Formula & Symmetry & System & Functional & Remark & Result \\
\hline
hexagonal Mn$_{3}$Ge & P6$_{3}$/mmc & -2.25% uniaxial strain along [0001], other dimensions held & r²SCAN & - & average nearest-neighbor distance 2.646 Å; shortest bond length from Mn to its first coordination sphere 2.646 Å; d$_{max}$ from Mn to its first coordination shell 2.764 Å \\
RuMoW$_{2}$ & Fm$\bar{3}$m & on the lattice of Nb2MoRu & PET-OMAD-S (machine-learned potential) & without LO-TO splitting & top zone-centre optical mode 196 cm-1 \\
ZnSr$_{4}$ & I4/mmm & - & MS-PBEl & - & computed energy gap 0.0 eV \\
ordered HgSe$_{0.75}$Te$_{0.25}$ & Pmm2 & - & PET-OMat-S (machine-learned potential) & - & Voigt–Reuss–Hill shear modulus 14.30 GPa; VRH-averaged elastic modulus E 38.28 GPa; VRH Poisson's ratio 0.339; longitudinal sound velocity v$_{l}$ (polycrystalline) 2.795 km s⁻¹; transverse elastic wave velocity in the polycrystal 1.381 km s⁻¹; Debye temperature from elastic constants 144.9 K \\
MnRuSn4 & I422 & - & MS2 & doubtful: it includes the strain energy of another functional's geometry & alloy formation enthalpy from the I4/mcm parent compounds MnSn$_{2}$ and RuSn$_{2}$ -51.90 meV atom⁻¹ \\
SnFe$_{2}$Ni$_{9}$ & Immm & - & PET-OMat-S (machine-learned potential) & - & Voigt–Reuss–Hill shear modulus 77.18 GPa; VRH-averaged elastic modulus E 201.8 GPa; frequency of the highest optical mode at Γ in the computed cell 270.5 cm-1; alloy formation enthalpy from the I4/mmm parent compounds Ni$_{3}$Sn and Ni$_{3}$Fe 22.75 meV atom⁻¹; VRH Poisson's ratio 0.307; longitudinal sound velocity v$_{l}$ (polycrystalline) 5.552 km s⁻¹ \\
Pb5SSe4 & I4/mmm & - & MACE-MPA-0 (machine-learned potential) & without LO-TO splitting & top zone-centre optical mode 210 cm-1 \\
HfCu4Zn & F-43m & - & WC & - & density of states within about 0.4 eV of the Fermi energy 0.280 states/eV per atom \\